Q: What does PET-OMat-S (machine-learned potential) give for CaHgI2 in R-3m, no. 166?
A: The polycrystalline shear modulus in the Voigt-Reuss-Hill approximation is 2.51 GPa, the Young's modulus (Voigt–Reuss–Hill average) is 6.31 GPa, the second-order elastic constant C<sub>11</sub> is 17.01 GPa, the second-order elastic constant C<sub>12</sub> is 4.01 GPa, the second-order elastic constant C<sub>13</sub> is 0.98 GPa and the second-order elastic constant C<sub>33</sub> is 3.71 GPa.

Task: estimate the PBEsol result for InGa2AlSb3As in Amm2.
Answer: polycrystalline shear modulus in the Voigt-Reuss-Hill approximation 27.81 GPa, Young's modulus (Voigt–Reuss–Hill average) 70.88 GPa, maximum phonon frequency at Γ (simulation cell) 327.1 cm⁻¹, energy of mixing ΔE<sub>mix</sub> (reference states: InGa<sub>2</sub>AlSb<sub>4</sub> and InGa<sub>2</sub>AlAs<sub>4</sub>, both in space group Amm2) 10.67 meV/atom, Poisson's ratio (Voigt–Reuss–Hill average) 0.274 and empirically estimated Vickers hardness 4.200 GPa

Q: What does PET-OMAD-S (machine-learned potential) give for Cu4Zn2Si2Se5S3 in P1?
A: The polycrystalline shear modulus in the Voigt-Reuss-Hill approximation is 31.58 GPa, the Young's modulus (Voigt–Reuss–Hill average) is 83.13 GPa, the maximum phonon frequency at Γ (simulation cell) is 470.7 cm⁻¹, the energy of mixing ΔE<sub>mix</sub> (reference states: Cu<sub>2</sub>ZnSiS<sub>4</sub> and Cu<sub>2</sub>ZnSiSe<sub>4</sub>, both in space group Pmn21) is 1.881 meV/atom, the Poisson's ratio (Voigt–Reuss–Hill average) is 0.316 and the isotropic aggregate V<sub>P</sub> is 4.862 km s⁻¹.

Q: What does SevenNet-l3i5 (machine-learned potential) give for La4Se3SCl4 in Pm?
A: The polycrystalline shear modulus in the Voigt-Reuss-Hill approximation is 22.49 GPa, the Young's modulus (Voigt–Reuss–Hill average) is 59.91 GPa, the maximum phonon frequency at Γ (simulation cell) is 225.7 cm⁻¹, the energy of mixing ΔE<sub>mix</sub> (reference states: LaSeCl and LaSCl, both in space group Pnma) is 2.687 meV/atom, the Poisson's ratio (Voigt–Reuss–Hill average) is 0.332 and the isotropic aggregate V<sub>P</sub> is 4.103 km s⁻¹.

Q: What does SevenNet-0 (machine-learned potential) give for ZnCd<sub>2</sub>MgSe<sub>4</sub> in R3m?
A: The polycrystalline shear modulus in the Voigt-Reuss-Hill approximation is 16.31 GPa, the Young's modulus (Voigt–Reuss–Hill average) is 43.91 GPa, the second-order elastic constant C<sub>11</sub> is 73.43 GPa, the second-order elastic constant C<sub>12</sub> is 36.05 GPa, the second-order elastic constant C<sub>13</sub> is 32.15 GPa and the second-order elastic constant C<sub>33</sub> is 79.59 GPa.

Task: estimate the MACE-MPA-0 (machine-learned potential) result for Ag3In2GaO6 in C2/m.
Answer: polycrystalline shear modulus in the Voigt-Reuss-Hill approximation 37.91 GPa, Young's modulus (Voigt–Reuss–Hill average) 101.9 GPa, maximum phonon frequency at Γ (simulation cell) 555.2 cm⁻¹, energy of mixing ΔE<sub>mix</sub> (reference states: AgInO<sub>2</sub> and AgGaO<sub>2</sub>, both in space group R-3m) 11.64 meV/atom, Poisson's ratio (Voigt–Reuss–Hill average) 0.344 and isotropic aggregate V<sub>P</sub> 4.813 km s⁻¹

Task: estimate the PET-OMat-S (machine-learned potential) result for Al<sub>3</sub>InAsSb<sub>3</sub> in Amm2.
Answer: polycrystalline shear modulus in the Voigt-Reuss-Hill approximation 26.72 GPa, Young's modulus (Voigt–Reuss–Hill average) 67.81 GPa, Poisson's ratio (Voigt–Reuss–Hill average) 0.269, empirically estimated Vickers hardness 4.035 GPa, isotropic aggregate V<sub>P</sub> 4.380 km s⁻¹ and transverse sound velocity v<sub>t</sub> of the polycrystalline aggregate 2.463 km s⁻¹

Task: estimate the PET-MAD-S 1.6 (machine-learned potential) result for YTiP2 in R-3m.
Answer: polycrystalline shear modulus in the Voigt-Reuss-Hill approximation 64.31 GPa, Young's modulus (Voigt–Reuss–Hill average) 159.6 GPa, second-order elastic constant C<sub>11</sub> 183.8 GPa, second-order elastic constant C<sub>12</sub> 50.92 GPa, second-order elastic constant C<sub>13</sub> 73.48 GPa and second-order elastic constant C<sub>33</sub> 161.3 GPa